DFT results

ordered BeGeAs₀.₅P₁.₅ [C2], electron carriers
functional: r²SCAN with spin–orbit coupling
remark: The undoped crystal's own electrons and holes change the coefficient by 10 μV/K or more up to 10¹⁸ per cm³ at 900 K, and the second set's often at heavier doping and lower temperature too. Those values hang on the gap, and on giving electrons and holes the same relaxation time. r2SCAN usually makes a gap too narrow. HSE06 gives these bands a gap of 1.44 eV
Seebeck coefficient at 600 K (doping 1e+18 per cm³): -538 μV/K
Seebeck coefficient at 600 K (doping 1e+19 per cm³): -342 μV/K
Seebeck coefficient at 600 K (doping 1e+20 per cm³): -169 μV/K
Seebeck coefficient at 600 K (doping 1e+21 per cm³): -72 μV/K

Sr₂LaSbO₆ [P2₁/c], electron carriers
functional: r²SCAN with spin–orbit coupling
Seebeck coefficient at 600 K (doping 1e+18 per cm³): -595 μV/K
Seebeck coefficient at 600 K (doping 1e+19 per cm³): -400 μV/K
Seebeck coefficient at 600 K (doping 1e+20 per cm³): -224 μV/K
Seebeck coefficient at 600 K (doping 1e+21 per cm³): -99 μV/K